Simulation summary

r2SCAN meta-GGA run on rhombohedral AlLaO3 [R-3c, No. 167], nearest-neighbor Ca_La–v_O pair, global-minimum configuration found for each charge state (remark: rough, as the host's stress is far from linear; not checked against measurements) finished: pressure coefficient of the transition level's height above the valence band (+1/0) = -3 meV/GPa, pressure coefficient of the transition level's depth below the conduction band (+1/0) = -3 meV/GPa
HSE06 hybrid DFT run on alpha-quartz O2Si [P3_221, No. 154], nearest-neighbor Mg_Si–Na_i pair, global-minimum configuration found for each charge state (remark: depends on the cell's size; not checked against measurements) finished: pressure coefficient of the transition level's height above the valence band (0/-1) = -16 meV/GPa, pressure coefficient of the transition level's depth below the conduction band (0/-1) = 121 meV/GPa